{"compound": "tetragonal SrTiO3", "system": "Na_Ti center, site fraction 1/8", "method": "PBEsol+U", "remark": "doubtful: the moment doesn't fit the electron count, so bands are partly filled on this k-mesh", "cell spin magnetic moment [Bohr magnetons]": 1.535, "largest on-site spin moment [Bohr magnetons]": 0.188}
{"compound": "MgZrPtPd", "space_group": "F-43m", "method": "OFR2", "average DOS within approximately ±0.4 eV of the Fermi level [states/eV per atom]": 0.599}
{"compound": "Rb2LiLuCl6", "space_group": "Fm-3m", "method": "HSE", "computed largest gap near EF [eV]": 6.763, "computed occupied-unoccupied gap [eV]": 6.763}
{"compound": "RuNi3Cu2(11-20)", "space_group": "P3m1", "system": "t_film = 3.8 Å", "method": "HSE", "computed band-gap energy [eV]": 0.00}
{"compound": "SnSi6", "space_group": "C2/m", "system": "neutral Si vacancy (site 2 of 6), 42-atom cell", "method": "optB88-vdW", "remark": "doubtful", "cell spin magnetic moment [Bohr magnetons]": 0.469, "largest on-site spin moment [Bohr magnetons]": 0.122}
{"compound": "TiMo3S5Se3", "space_group": "Cm", "system": "As substituting for Se (site 2 of 3), 1 in 6", "method": "HSE", "average DOS within approximately ±0.4 eV of the Fermi level [states/eV per atom]": 0.336}
{"compound": "Ru2CoNi2Al3", "space_group": "R3m", "method": "HSE", "remark": "doubtful: it includes the strain energy of another functional's geometry", "heat of formation [eV atom⁻¹]": -0.64}
{"compound": "Sc2InN3(010)", "space_group": "Pmmn", "system": "t_film = 4.5 Å", "method": "HSEsol", "EA [eV]": 2.01}
{"compound": "Sc2In3GaN6", "space_group": "C2/m", "system": "neutral V_N center (next to 1 Ga, 4 In and 1 Sc), 36-atom simulation cell", "method": "DFT-LDA", "computed occupied-unoccupied gap [eV]": 0.000}
{"compound": "InAl4P2As3", "space_group": "Cm", "system": "(010) surface, 8.0 Å film", "method": "SCAN+rVV10", "EA [eV]": 4.16}
{"compound": "Tc2P3", "system": "thin (100)-oriented layer, ca. 10 Å thick, outermost phosphorus exchanged for arsenic", "method": "HSE12", "average DOS within approximately ±0.2 eV of the Fermi level [states/eV per atom]": 0.279}
{"compound": "CsLaTe2", "space_group": "R-3m", "system": "S_Te center, site fraction 1/14", "method": "HSE", "ΔE_sub [eV]": -0.57}
{"compound": "CoPt2Ni(100)", "space_group": "I4/mmm", "system": "t_film = 3.8 Å", "method": "r²SCAN", "total magnetic moment per atom [Bohr magnetons per atom]": 1.03}
{"compound": "Ba3WO6", "space_group": "R-3", "method": "r2SCAN+rVV10", "remark": "doubtful: it includes the strain energy of another functional's geometry", "heat of formation [eV atom⁻¹]": -2.93}
{"compound": "CaMg6Gd", "space_group": "P-6m2", "method": "PBEsol+SOC", "average DOS within approximately ±0.4 eV of the Fermi level [states/eV per atom]": 1.070, "largest on-site spin moment [Bohr magnetons]": 6.934, "maximum on-site orbital magnetic moment (absolute value) [Bohr magnetons]": 0.075}
{"compound": "Y5ScAl4(110)", "space_group": "P4/mmm", "system": "t_film = 7.5 Å", "method": "HSE12", "remark": "doubtful: it includes the strain energy of another functional's geometry", "surface energy σ [J/m²]": 1.23}
{"compound": "Ti3Co5Al2(110)", "space_group": "P4/mmm", "system": "t_film = 8.2 Å", "method": "r²SCAN", "remark": "doubtful", "mean nearest-neighbor separation [Å]": 2.455, "film thickness t from the outermost nuclear positions [Å]": 6.385, "shortest nearest-neighbor distance [Å]": 2.358}
{"compound": "Sc2ZrPd(110)", "space_group": "P4/mmm", "system": "t_film = 7.0 Å", "method": "GGA-PBEsol", "work function [eV]": 3.53}
{"compound": "LaFeSi2(001)", "space_group": "Cmcm", "system": "t_film = 6.0 Å", "method": "HSE12s", "remark": "doubtful: it includes the strain energy of another functional's geometry", "surface energy σ [J/m²]": 0.16}
{"compound": "TaMoS3Se", "space_group": "Cm", "system": "Cl_S center (site 1 of 3), site fraction 1/18", "method": "HSE12s", "average DOS within approximately ±0.4 eV of the Fermi level [states/eV per atom]": 0.349}
{"compound": "Ir3Si", "space_group": "I4/mcm", "system": "Pd_Ir center (13-fold site), site fraction 1/24", "method": "GGA-PBEsol", "average DOS within approximately ±0.4 eV of the Fermi level [states/eV per atom]": 0.585}
{"compound": "AlSiO3", "space_group": "P-31m", "method": "r²SCAN", "heat of formation [eV atom⁻¹]": -2.99}
{"compound": "Sb2AsS2", "space_group": "C2/m", "system": "Ga_As center, 25% Ga doping", "method": "rVV10", "average DOS within approximately ±0.4 eV of the Fermi level [states/eV per atom]": 0.064}
{"compound": "TiAl", "space_group": "I4_1/amd", "system": "neutral Ti_Al center, 36-atom simulation cell", "method": "r²SCAN", "average DOS within approximately ±0.4 eV of the Fermi level [states/eV per atom]": 0.681}
{"compound": "EuH2(010)", "space_group": "Pnma", "system": "t_film = 3.6 Å", "method": "r²SCAN", "EA [eV]": 2.00}
{"compound": "IrRhCoCu(11-20)", "space_group": "P3m1", "system": "t_film = 7.9 Å", "method": "r²SCAN", "remark": "doubtful", "work function [eV]": 4.44}
{"compound": "Pd3NiGe4", "space_group": "Pm", "system": "neutral V_Pd center (site 3 of 3), 32-atom simulation cell, with respect to the elemental phases", "method": "GGA-PBEsol", "formation energy [eV]": 1.87}
{"compound": "VHf2NbC4", "space_group": "P-1", "system": "B substituting for C (next to 3 Hf, 1 Nb and 2 V), 1 in 16", "method": "HSE", "average DOS within approximately ±0.4 eV of the Fermi level [states/eV per atom]": 0.297}
{"compound": "GeAl2O4", "space_group": "Ama2", "system": "neutral V_O center (site 3 of 3), 42-atom simulation cell", "method": "DD-r2SCANH", "computed largest gap near EF [eV]": 5.150, "computed occupied-unoccupied gap [eV]": 5.150}
{"compound": "Ti2RhPtCu2Al2", "space_group": "P-4m2", "system": "neutral Cu vacancy (site 2 of 2), 32-atom cell", "method": "GGA-PBEsol", "average DOS within approximately ±0.4 eV of the Fermi level [states/eV per atom]": 0.612}
{"compound": "Ir4Ni2Pd3", "space_group": "Immm", "method": "DFT-LDA", "average DOS within approximately ±0.4 eV of the Fermi level [states/eV per atom]": 1.509}
{"compound": "alpha-cristobalite GeO2", "space_group": "P4_12_12", "system": "Se_O center, site fraction 1/16", "experiment": "undoped GeO2 (rutile, P42/mnm): band gap 4.68 eV", "method": "vdW-DF-cx", "computed largest gap near EF [eV]": 2.303, "computed occupied-unoccupied gap [eV]": 2.303}